We ran HSE06-D3(BJ)//r2SCAN+rVV10 with a ωB97M-V cluster correction on the etch step (*O)3Si(CF3) + HF(g) + H2O(g) → (*O)2SiF(CF3) + *OH + H2O(g) (HF breaking the Si-O back bond, with H2O as the proton's relay) on (101) surface of α-cristobalite SiO2 with a single-silanol density of 4.9 nm⁻² (simulation cell of 1.63 nm²) (remark: not checked against measurements; a better way to the gas may need less; the product is barely a minimum) and found that its E_des of the gaseous product is 0.65 eV.